{"compound": "reduced-density amorphous InGaZnO4 (ρ = 5.24 g cm⁻³)", "system": "O atom (bonded to 2 In, 1 Ga and 1 Zn at 1.83 to 2.35 Å), quenched sample no. 3, free of defects", "method": "r²SCAN", "remark": "such values missed their lab check; a learned potential made the glass", "quadrupole coupling C_Q of ¹⁷O [MHz]": -2.24, "field-gradient asymmetry η": 0.61}
{"compound": "amorphous InGaZnO_x (In/Ga/Zn molar ratio 10/1/1)", "system": "O atom (bonded to 2 In and 1 Zn at 1.93 to 2.15 Å), quenched sample no. 3, free of defects", "method": "LAK on r²SCAN geometries", "remark": "such values missed their lab check; a learned potential made the glass", "quadrupole coupling C_Q of ¹⁷O [MHz]": 3.19}